{"compound": "ScF2⁺ formation from gas-phase ScF3 (e⁻ + ScF3 → ScF2⁺ + F + 2e⁻)", "method": "CCSD(T)//ωB97X-D3(BJ)", "remark": "not checked against measurements", "minimum energy thermochemically required for the reaction at 0 K [eV]": 13.95}
{"compound": "Al(CH3CH(CH2)CH3)I/Al3Ti(110) (Al termination)", "method": "RPBE//rev-vdW-DF2", "remark": "the same calculation in rev-vdW-DF2 missed its lab check; some starts fell apart, so it may be short-lived", "formation energy referenced to solid Al and gas-phase CH4, HI and H2 [eV]": 1.50}
{"compound": "Mo thermal ALD process Mo(CH2CHCH2)4/O2/H2 on Mo(110)", "system": "doses: 10 Pa for 2 s then 100 Pa for 10 s then 100 Pa for 10 s, with 5 s purges", "method": "a mean-field microkinetic model on optB88-vdW//rev-vdW-DF2 (worse than guessing on published processes)", "remark": "this model missed its lab check; the precursor already loosens a ligand as it lands; the model has no sink for the precursor's carbon, so any that stays limits growth; saturation is unsure, as dense layers rebuild the surface; self-limited growth", "net Mo deposition per ALD cycle at 400 °C [atoms/nm²]": 1.2}
{"compound": "HfCl(OH)2⁺ → HfCl(OH)⁺ + OH (gas phase)", "method": "ωB97M-V//ωB97X-D3(BJ)", "remark": "not checked against measurements", "E_diss at 0 K [eV]": 5.76}
{"compound": "wurtzite ZnO with Li on 25% of the cation sites and Ga on 25% of the cation sites", "system": "stress-free, one quasi-random Zn24Li12Ga12O48 cell", "method": "DFT-r2SCAN", "remark": "not checked against measurements", "static relative permittivity εr normal to c at constant strain": 8.85, "clamped static relative permittivity along the c axis": 9.39}
{"compound": "diamond cubic silicon", "system": "C(Si)-As(Si) associate, global-minimum configuration found for each charge state", "method": "DFT-r2SCAN", "remark": "the pair may not be bound", "ε(+/0) − Ev [eV]": 0.30, "pressure derivative of the (+1/0) level position above the valence-band maximum [meV/GPa]": 30, "∂(E_CBM − ε(+1/0))/∂P [meV/GPa]": -48}
{"compound": "Sb-doped SiGe (F-43m, 7.3×10²⁰ cm⁻³, 3.12% of Si sites substituted)", "system": "ordered alloy supercell, periodic charge-neutral doping, pristine r2SCAN lattice constants, SOC not included", "method": "HSE06 on r2SCAN geometries", "remark": "not checked against measurements", "valence-band shift ΔEv relative to the undoped crystal, aligned at the host cores [eV]": -0.035, "remaining spectral weight at the top of the valence band [%]": 99, "Sb contribution to the valence band maximum [%]": 2.9, "ΔE_CBM (doped minus undoped, host cores aligned) [eV]": -0.068, "conduction-band-edge spectral weight after doping [%]": 98, "Sb contribution to the conduction band minimum [%]": 4.7}
{"compound": "In-Ga-Zn oxide (amorphous, 1:1:2 metal atomic ratio)", "system": "O atom (bonded to 2 Ga and 1 Zn at 1.85 to 1.90 Å), melt-quench model no. 1, without defects", "method": "LAK on r2SCAN geometries", "remark": "such values missed their lab check; a learned potential made the glass", "¹⁷O quadrupolar coupling constant C_Q [MHz]": 4.73}
{"compound": "the gas-phase dissociation BMe2I → BMe2 + I", "method": "PBE0-D3(BJ)//ωB97X-D3(BJ)", "remark": "not checked against measurements", "energy required to break the bond at T = 0 K [eV]": 3.68}
{"compound": "rhombohedral lithium niobate", "space_group": "R3c", "system": "S(O) defect", "method": "r2SCAN with HSE06 band edges", "zero-phonon transition energy for electron capture by the q = +1 defect [eV]": 2.79, "relaxation energy for electron capture in charge state +1 [eV]": 0.99, "average vibrational quantum for electron capture by a centre of charge +1 [meV]": 57, "lower bound to the Huang-Rhys S factor for electron capture at a centre in charge state +1": 17.4, "classical barrier for nonradiative electron capture in the +1 charge state [eV]": 0.81, "PL FWHM (300 K, electron capture, initial charge +1) [eV]": 0.63}
{"compound": "amorphous In-Zn oxide (In:Zn = 1:1)", "system": "In atom (bonded to 6 O; 3.47 Å from the defect) at an O vacancy holding one H (charge +1; as H on metal; the missing O was bonded to 1 In and 3 Zn; nearest metals Zn at 1.9 Å, Zn at 2.0 Å, Zn at 2.2 Å, In at 2.4 Å and Zn at 3.0 Å)", "method": "HSE06 on r2SCAN geometries", "remark": "such values missed their lab check, which had only other elements; a learned potential made the glass", "indium-115 quadrupolar coupling C_Q [MHz]": 229}
{"compound": "rutile TiO2 supercell (8 formula units) containing 1 oxygen vacancy and 2 Al substituting for Ti", "system": "lowest arrangement found, (110) film strained 50% of the way to the lattice of SnO2, space group P1, the ideal rutile cell's axes a ≤ b, single domain at 0 K and fixed strain", "method": "DFT-PBEsol", "remark": "the same calculation in r2SCAN+rVV10 missed its lab check; functionals disagree on whether it's polar; the field probably drives it into or near another form; the cell is polar, so this may be a frozen ferroelectric's response; its symmetry isn't settled; r2SCAN+rVV10 missed a lab check of how strain shifts anatase's soft mode; undoped rutile TiO2 comes out much too soft", "out-of-plane ΔP at 1 MV/cm (softer polarity) [μC/cm²]": 19.21, "electrostatic energy density stored at 1 MV/cm in the dielectrically softer direction along the film normal [J/cm³]": 11.80}
{"compound": "aqueous SiCl(OH)2-Cl + HF reaction (Si-Cl cleavage)", "system": "3 extra explicit H2O, [etchant] = 1 M, associative pathway", "method": "LC-ωPBE-D3(BJ)/SMD//B3LYP-D4", "remark": "this method missed its lab check", "relative Gibbs energy of the pre-reactive complex (25 °C, separated reactants as zero) [kJ/mol]": 15.4, "ΔG‡(TS1) relative to separated reactants (Si–F formation + 2 H transfers, 25 °C) [kJ/mol]": 46.9, "Gibbs free energy of the intermediate (adduct) relative to the separated reactants at 25 °C [kJ/mol]": 3.9, "ΔG_TS2 relative to the free reactants (Si-Cl breaking, T = 25 °C) [kJ/mol]": 6.3, "Gibbs free energy change from the separated reactants to the product complex at 25 °C [kJ/mol]": -27.7}
{"compound": "SiMe3(NMe2) adsorbed on α-cristobalite SiO2(101) with 4.9 single silanols per nm²", "system": "coverage 0.61 per nm², intact", "method": "RPBE-D3//r2SCAN+rVV10", "remark": "the same calculation in r2SCAN+rVV10 missed its lab check", "ΔE_ads (negative means binding) [eV]": -0.99}
{"compound": "one Pd atom on free-standing pristine monolayer 1H-WSe2, at 2% biaxial tension", "method": "rev-vdW-DF2 on r2SCAN+rVV10 geometries", "remark": "the same calculation in r2SCAN+rVV10 missed its lab check", "binding energy at the most stable site, relative to the free atom (positive = bound) [eV]": 2.10, "energy at the penetration transition state, referenced to the free atom [eV]": 0.66}
{"compound": "amorphous HfO2 with 6.7 OH per nm²", "system": "reaction O-H* + HfI4 → O-HfI3* + HI at a full inhibitor layer of acetylacetone (enol) (bound by Hacac + OH* → C5H7O2* + H2O; 3.3 per nm²), 1.19 nm² cell, gas at 10 Pa", "method": "transition-state theory on optB88-vdW//r2SCAN+rVV10", "remark": "not checked against measurements; a surface atom is drawn up, over an unknown barrier; an unconfirmed saddle; one patch of a glass that a learned potential made; with estimated vibrations", "Arrhenius activation energy Ea with the adsorbed state as initial state, T = 250 °C [eV]": 1.03, "log k (base 10, k in s⁻¹) for the surface reaction from the adsorbed state at 250 °C": 2.5, "log10(k_rev/s⁻¹) at 250 °C": 6.5, "log10 of the fraction of impinging molecules that react at 250 °C": -9.3}
{"compound": "bixbyite In2O3", "space_group": "Ia-3", "system": "N on O's site, charge 0, spin 1/2, about C1 symmetry, nucleus: In with 5 O at 2.10 to 2.21 Å and 1 N at 2.48 Å, 2.48 Å from the atom with the most spin", "method": "DFT-HSE06", "remark": "the isotropic part lacks core polarization", "¹¹⁵In isotropic hyperfine constant [MHz]": -191, "axial hyperfine parameter b for indium-115 (with A∥ = a + 2b) [MHz]": 16.5}
{"compound": "SiMe3Cl adsorbed on Si0.5Ge0.5(100)-(2×1), with one H on each dimer atom", "system": "coverage 0.82 per nm², intact", "method": "RPBE-D3//r2SCAN+rVV10", "remark": "not checked against measurements; one random arrangement of the alloy", "ΔE_ads (negative means binding) [eV]": -0.34}
{"compound": "polar orthorhombic (Pca2_1) HfO2, Gd on 6.25% of cation sites, Ce on 3.12% of cation sites, compensating O vacancies on 1.56% of O sites", "system": "stress-free, one Hf29Gd2CeO63 SQS, homogeneous ferroelectric reversal along the tetragonal-mediated path", "method": "DFT-r2SCAN", "remark": "not checked against measurements", "activation barrier for ferroelectric switching [meV per formula unit]": 66.3, "total energy change on polarization reversal with the dopant configuration frozen [meV per formula unit]": 31.2, "spontaneous polarisation along c, taken as half the switched charge [μC/cm²]": 45.4}
{"compound": "amorphous Al2O3 between TaN(001) electrodes with 4.8 more O per nm²", "system": "O atom (bonded to 1 Al at 1.75 Å and 1 Ta at 1.86 Å with an angle of 132°; 3.4 Å from the defect's centre; 2.0 Å into the amorphous Al2O3 from the electrode's outer plane) at an O vacancy (2.0 Å into the amorphous Al2O3 from the electrode's outer plane) in a stack", "method": "LAK ΔSCF on r2SCAN geometries", "remark": "atoms' shifts narrowly missed their lab check; one small model of the interface; the stack has a lower, rebuilt form; a lower structure may be missing; the shift's zero is unsure by a few tenths of an eV", "O 1s binding energy minus its average over sites 3 to 5.5 Å from the metal in amorphous Al2O3 without the defect [eV]": -1.10}
{"compound": "the gas-phase abstraction Ni(acac)2 + H → Ni(CH3C(O)CHC(CH2)O)(acac) + H2", "system": "acac: acetylacetonate", "method": "PBE0-D3(BJ)//ωB97X-D3(BJ)", "remark": "the same calculation in ωB97M-V missed its lab check on activation energies; a ground state's spin is unsure", "298 K activation enthalpy along the spin-quartet route from the free reactants [kJ/mol]": 14.1}
{"compound": "clean Cu(111)", "system": "reaction 2 C6H5S* → (C6H5S)2 at a full inhibitor layer of benzenethiol (bound by PhSH → C6H5S* + ½ H2; 5.4 per nm²), 1.48 nm² periodic slab model", "method": "RPBE//r2SCAN+rVV10", "remark": "r2SCAN+rVV10 missed its lab check on layers' densities and losses; from a constrained structure, not a true saddle", "energy barrier [eV]": 1.44}
{"compound": "iridium monosilicide", "space_group": "Pnma", "system": "free-standing (100) slab, 0.55 nm thick,, 6-atomic-layer slab, Si-terminated on both sides, unrelaxed spacing of 1.00 Å to the subsurface Ir layer, T = 300 K, transport along [010], projected onto atomic spheres", "method": "DFT-r2SCAN", "G_layer/G_total (ballistic, layer 1 from the top, Si) [%]": 2.3, "G_layer/G_total (ballistic, layer 2 from the top, Ir) [%]": 45.7, "G_layer/G_total (ballistic, layer 3 from the top, Si) [%]": 1.9, "G_layer/G_total (ballistic, layer 4 from the top, Si) [%]": 1.9, "G_layer/G_total (ballistic, layer 5 from the top, Ir) [%]": 45.9, "G_layer/G_total (ballistic, layer 6 from the top, Si) [%]": 2.3}
{"compound": "gaseous SiH3", "system": "name: silyl radical", "method": "binary-encounter-Bethe (BEB) theory on Hartree-Fock orbitals with an ωB97M-V threshold", "remark": "not checked against measurements", "Maxwellian electron-impact ionization rate coefficient at Te = 2 eV [m³/s]": 2.6e-16, "Maxwellian electron-impact ionization rate coefficient at Te = 3 eV [m³/s]": 1.7e-15, "Maxwellian electron-impact ionization rate coefficient at Te = 5 eV [m³/s]": 9.2e-15, "Maxwellian electron-impact ionization rate coefficient at Te = 10 eV [m³/s]": 4.1e-14}
{"compound": "one F atom replacing one O atom in amorphous In-Ga-Zn oxide (In:Ga:Zn atomic ratio 2:1:3)", "system": "at an O site originally bonded to Ga at 1.84 Å, Zn at 2.00 Å, Ga at 2.15 Å, In at 2.18 Å", "method": "HSE06 (relaxed in HSE06)", "remark": "a learned potential made the glass; not checked against measurements; one site in one model", "Ec − ε(+/-) [eV]": -0.48}
{"compound": "In-Ga-Zn oxide (amorphous, 1:2:1 metal atomic ratio)", "system": "O atom (bonded to 3 In and 1 Ga; 3.90 Å from the defect) at interstitial H (charge -1; as a hydroxyl; nearest metals In at 2.5 Å, In at 2.6 Å, In at 2.6 Å, Ga at 2.9 Å and In at 3.0 Å)", "method": "LAK on r2SCAN geometries", "remark": "such values missed their lab check; a learned potential made the glass; it may ionize in a larger cell; metals trap two of the electrons, and in HSE06 such forms are almost never as stable as charge +1; includes a lasting rearrangement of the glass", "¹⁷O quadrupolar coupling constant C_Q [MHz]": 1.20}
{"compound": "4H-silicon carbide", "system": "Co(C) defect, polytype 4H, site C(k), defect charge +1, Co off-site after relaxation, similar to interstitial + adjacent vacancy, free-carrier scattering excluded, 1E20 defects/cm3", "method": "r2SCAN + T-matrix and Boltzmann transport", "remark": "this method missed its lab check on dopants that give free carriers; the defect's scattering is probably a little low", "mean inverse phonon lifetime at 2 THz from defect-induced force-constant changes alone [ns⁻¹]": 0.88, "mean inverse phonon lifetime at 3 THz from defect-induced force-constant changes alone [ns⁻¹]": 8.9, "mean inverse phonon lifetime at 4 THz from defect-induced force-constant changes alone [ns⁻¹]": 150, "mean inverse phonon lifetime at 6 THz from defect-induced force-constant changes alone [ns⁻¹]": 49, "mean inverse phonon lifetime at 8 THz from defect-induced force-constant changes alone [ns⁻¹]": 150, "mean inverse phonon lifetime at 12 THz from defect-induced force-constant changes alone [ns⁻¹]": 140}
{"compound": "2H-tungsten diselenide", "space_group": "P63/mmc", "system": "Cu(i) defect", "method": "r2SCAN+rVV10", "Bader charge on Cu for defect charge state q = +1 [e]": 0.43, "Bader charge on Cu for defect charge state q = 0 [e]": 0.43}
{"compound": "single Bi atom on freestanding 1T-PtSe2 monolayer with one Se vacancy in the top Se layer", "method": "r2SCAN+rVV10", "remark": "this method missed its lab check; may not be converged", "binding energy at the most stable site, relative to the free atom (positive = bound) [eV]": 3.56, "energy at the penetration transition state, referenced to the free atom [eV]": -0.22, "most favorable site energy measured from bulk bismuth [eV]": -1.02, "ΔETS for passing through the sheet (ref. bulk Bi) [eV]": 2.32, "energy at the most stable site relative to an adatom on the pristine sheet [eV]": -2.78, "ΔETS for passing through the sheet (ref. adatom on pristine sheet) [eV]": 0.55}
{"compound": "an extra Cs atom in organosilicate glass (SiCOH) with CH2 as a quarter of its bridges", "system": "Fermi level at mid-gap", "method": "DD-PBE0 on r2SCAN geometries", "remark": "not checked against measurements; the glass is a bond-switching model", "thermodynamically stable charge state [e]": 1}
{"compound": "clean W(110)", "system": "reaction [C2H5O]* + Mo(PhEt)2 → [C2H5O]Mo(PhEt)* + PhEt (Mo(PhEt)2 = bis(ethylbenzene)molybdenum) at a full inhibitor layer of ethanol (bound by EtOH → C2H5O* + ½ H2; 6.7 per nm²), 1.48 nm² surface unit cell, gas-phase pressure of 10 Pa", "method": "transition-state theory on r2SCAN+rVV10", "remark": "not checked against measurements; from a constrained structure, not a true saddle; its electronic state is in doubt; the final products' energy is unknown; with estimated vibrations", "log10 of the net rate per site in s⁻¹ at 150 °C, ignoring competing reactions": -61.0, "log10 of the net rate per site in s⁻¹ at 250 °C, ignoring competing reactions": -49.9, "log10 of the net rate per site in s⁻¹ at 350 °C, ignoring competing reactions": -42.4}
{"compound": "BO/CoAl(110) with mixed Al/Co termination", "method": "rev-vdW-DF2", "q_Bader(ads) [e]": -0.67, "adsorption-induced work function change at a coverage of one adsorbate per 0.91 nm² [eV]": 0.40, "highest harmonic vibrational frequency of the adsorbate [cm-1]": 1560}